Computed values

compound, space group, system, method, result
BaSnF6, R-3m, -1% [11-20] uniaxial strain, SevenNet-0 (machine-learned potential), "energy relative to the unstrained cell 0.247 meV/atom; uniaxial stress, positive in tension -0.502 GPa"
Cs2AgTlF6, Fm-3m, -, r2SCANh, volume 19.2 Å³/atom
TeAsBr, P6_3mc, at the lattice parameters of TeAsCl, TASK, theoretical band gap 1.32 eV
Ga2AlAs2Sb5, R3m, -, MACE-MPA-0 (machine-learned potential), shear modulus (Hill average) 8.66 GPa; Young's modulus (Hill average) 24.13 GPa; elastic constant C11 49.38 GPa; elastic constant C12 40.40 GPa; elastic constant C13 24.75 GPa; elastic constant C33 60.14 GPa
MoSi2-type FeAl2, I4/mmm, -, optPBE-vdW, volume 12.9 Å³/atom
Nb4InC2Se, P-6m2, -, SevenNet-l3i5 (machine-learned potential), elastic constant C44 51.27 GPa; Poisson's ratio (Hill average) 0.321; longitudinal speed of sound in a polycrystal 5.269 km/s; transverse speed of sound in a polycrystal 2.708 km/s; elastic Debye temperature 362.0 K
ordered Mg0.25Cd0.25Zn0.5, I-4m2, -, GGA-PBEsol, elastic constant C13 47.66 GPa; elastic constant C33 82.83 GPa; elastic constant C44 7.97 GPa; Drude plasma energy (mean over directions) 9.315 eV; Drude plasma energy (in the basal plane) 9.363 eV; Drude plasma energy (along c) 9.216 eV
BaAgInGa2, Imm2, -, GGA-PBEsol, "density of states within about 0.2 eV of the Fermi level 0.395 states/eV per atom; shear modulus (Hill average) 26.38 GPa; Young's modulus (Hill average) 68.06 GPa; Drude plasma energy (mean over directions) 5.301 eV; resistivity times mean free path, ρλ (mean over directions) 14.16 10⁻¹⁶ Ω m²; Poisson's ratio (Hill average) 0.290"